## orthorhombic AgNaO₂ [Cmcm, #63]
r2SCAN0 results
calculated E_g^dir: 3.455 eV